Calculated properties

When a C-on-O substitution in alpha-quartz silica (charge 0, spin 1, about C1 symmetry, nucleus: O with 2 Si at 1.61 Å, 3.3 Å from the atom with the most spin) is calculated with r2SCAN on HSE06 geometries (remark: in a test radical the isotropic part was over 25% off the all-electron value), the isotropic ¹⁷O hyperfine constant A_iso is -3.26 MHz and the anisotropic ¹⁷O hyperfine coupling constant b (A∥ = a + 2b) is -0.90 MHz. We ran PBEsol on HSE06 geometries on an As-on-Hf substitution in m-hafnium oxide (charge -2, spin 1/2, about C1 symmetry, nucleus: O with 3 Hf at 2.04 to 2.14 Å, 2.86 Å from the atom with the most spin) (remark: this charge is never the stable one) and found that its isotropic ¹⁷O hyperfine constant A_iso is -12.5 MHz, its anisotropic ¹⁷O hyperfine coupling constant b (A∥ = a + 2b) is -1.28 MHz, its electric quadrupole interaction constant eQV_zz/h of O-17 is 0.81 MHz and its spin density integrated over the atom's Voronoi cell is 0.016 electrons.